Simulation summary

BaMg10Ni4Sr (C2/m, No. 12) | PET-OMat-S (machine-learned potential) | transverse speed of sound in a polycrystal: 2.479 km/s | elastic Debye temperature: 292.6 K
Hf3Co2CuAu2 (Ama2) | PET-OMat-S (machine-learned potential) | transverse speed of sound in a polycrystal: 1.978 km/s | elastic Debye temperature: 259.4 K
Cu2NiRh (C2/m, No. 12) | DFT (PBEsol) | transverse speed of sound in a polycrystal: 2.816 km/s | elastic Debye temperature: 413.9 K
Ta5MoPt10 (Immm) | PET-OMAD-S (machine-learned potential) | transverse speed of sound in a polycrystal: 2.380 km/s | elastic Debye temperature: 317.7 K
Bi3Hf4SbTi8 (Cm, No. 8) | PET-MAD-S 1.6 (machine-learned potential) | transverse speed of sound in a polycrystal: 2.003 km/s | elastic Debye temperature: 245.2 K
Mo5Ta3Ti (Cm, No. 8) | EAM (force field) | transverse speed of sound in a polycrystal: 2.760 km/s | elastic Debye temperature: 361.2 K
Ca3Cu7MgZn (R3m, No. 160) | DFT (r2SCAN) | transverse speed of sound in a polycrystal: 2.080 km/s | elastic Debye temperature: 271.8 K
Co2PdPt3Si6 (Pmm2, No. 25) | DFT (PBEsol) | transverse speed of sound in a polycrystal: 2.780 km/s | elastic Debye temperature: 392.9 K
Ag2Al2S2TeSe (P1) | DFT (r2SCAN) | transverse speed of sound in a polycrystal: 2.018 km/s | elastic Debye temperature: 233.9 K
Br5SbSr4 (C2/m, No. 12) | DFT (PBEsol) | transverse speed of sound in a polycrystal: 1.492 km/s | elastic Debye temperature: 147.7 K
Fe5GeRuSi2Ti3 (Cm, No. 8) | BEEF-vdW | transverse speed of sound in a polycrystal: 4.269 km/s | elastic Debye temperature: 614.4 K
NiTa3V2 (Cmmm, No. 65) | PET-OMat-S (machine-learned potential) | transverse speed of sound in a polycrystal: 1.881 km/s | elastic Debye temperature: 254.6 K
HfNi12Sb2Zr (I4/mmm, No. 139) | SevenNet-l3i5 (machine-learned potential) | transverse speed of sound in a polycrystal: 2.500 km/s | elastic Debye temperature: 357.0 K
Ge2InMg3Pd2Ru (Amm2, No. 38) | DFT (r2SCAN) | transverse speed of sound in a polycrystal: 2.337 km/s | elastic Debye temperature: 304.6 K
FeRu5Sn6 (C2/m) | PET-OMat-S (machine-learned potential) | transverse speed of sound in a polycrystal: 2.669 km/s | elastic Debye temperature: 327.6 K
La3Rh2In2Ga (Amm2) | SevenNet-0 (machine-learned potential) | transverse speed of sound in a polycrystal: 1.360 km/s | elastic Debye temperature: 155.7 K